[DFT (PBE)] Hf₂O₁₀Ti₃ (#166), at 10 GPa: volumetric change = -3.707 %
[DFT (r2SCAN)] SnGeSi2O8 (P3), at 2 GPa: volumetric change = -4.956 %
[DFT (PBEsol)] HfSn3O6 (P4/mmm), at 6 GPa: volumetric change = -3.162 %
[DFT (PBE)] LaNi3Pb2 (P6/mmm), at 4.5 GPa: volumetric change = -4.636 %
[DFT (PBE)] Cu2PbTiO4 (I-4m2), at 10 GPa: volumetric change = -7.276 %
[rVV10] C₂SiSn₃ (#156), at 4 GPa: volumetric change = -6.463 %
[DFT (PBE)] AsGaInSb (#160), at 4 GPa: volumetric change = -6.978 %
[DFT (PBE)] PbVO2S (P4/mmm), at 9 GPa: volumetric change = -6.860 %
[DFT (r2SCAN)] Ba3P (P63/mcm), at 4 GPa: volumetric change = -36.37 %
[DFT (PBEsol)] CoGeIr (#194), at 6 GPa: volumetric change = -2.145 %
[DFT (PBE)] CSiTaZr (#160), at 3 GPa: volumetric change = -1.661 %
[DFT (PBE)] N₁₁Si₆Y₃ (#100), at 4.5 GPa: volumetric change = -3.049 %
[DFT (PBEsol)] MnB2 (P6/mmm), at 10 GPa: volumetric change = -3.602 %
[rev-vdW-DF2] PdS₃SeW (#156), at 4.5 GPa: volumetric change = -7.545 %
[DFT (PBEsol)] Co6ZrSiGe5 (P6mm), at 10 GPa: volumetric change = -4.454 %
[rev-vdW-DF2] CSeSi₂Te₅ (#156), at 1 GPa: volumetric change = -2.308 %
[DFT (PBE)] In2PAs (P-4m2), at 1 GPa: volumetric change = -1.824 %
[DFT (r2SCAN)] Hf₂Mo₃N₆W (#156), at 6 GPa: volumetric change = -1.765 %
[DFT (PBEsol)] NaCu3O2 (R-3m), at 2.5 GPa: volumetric change = -3.025 %
[DFT (PBEsol)] MgZn3S2Se2 (P3m1), at 4 GPa: volumetric change = -5.250 %
[DFT (PBEsol)] Cl₁₀CoCs₆Zn (#121), at 1.5 GPa: volumetric change = -8.326 %
[PBE+D3(BJ)] Fe4STe3 (I4mm), at 6 GPa: volumetric change = -8.381 %
[DFT (PBE)] MoO₆W (#123), at 5 GPa: volumetric change = -2.162 %
[DFT (r2SCAN)] Rh₂Th (#194), at 3 GPa: volumetric change = -1.841 %
[DFT (r2SCAN)] Sr2AlTaO6 (P4/mmm), at 4 GPa: volumetric change = -2.037 %
[DFT (PBEsol)] RbLiTa2O6 (R32), at 20 GPa: volumetric change = -11.32 %
[DFT (r2SCAN)] O₅SbTa (#107), at 2 GPa: volumetric change = -1.499 %
[DFT (PBE)] copper(II) oxide (CuO) (#131), at 4 GPa: volumetric change = -2.360 %
[DFT (r2SCAN)] HgZnS2 (P63mc), at 4.5 GPa: volumetric change = -5.882 %
[DFT (LDA)] CNTaTi (#160), at 4 GPa: volumetric change = -1.212 %
[DFT (PBEsol)] O₆RuSnSr₂ (#87), at 10 GPa: volumetric change = -5.277 %
[DFT (PBE)] CsHf₂InO₆ (#123), at 9 GPa: volumetric change = -5.323 %